First-principles data

compound; symmetry; system; theory; remark; N self-force constant along the softest principal axis [eV/Å²]; intermediate principal value of the onsite force-constant tensor Φii of the nitrogen atom [eV/Å²]; on-site spring constant k_max of nitrogen in the direction of greatest stiffness [eV/Å²]
diamond cubic Si; Fd-3m; N at an interstitial site (N_i), charge -1; DFT (r2SCAN); "rough, as an atom is too loosely held to be harmonic; its structure depends on the supercell's size"; 0.7; 6.3; 61.9